aluminum thiophosphate (AlPS4) (P21/c) by r2SCAN meta-GGA => electronic permittivity by r2SCAN 4.04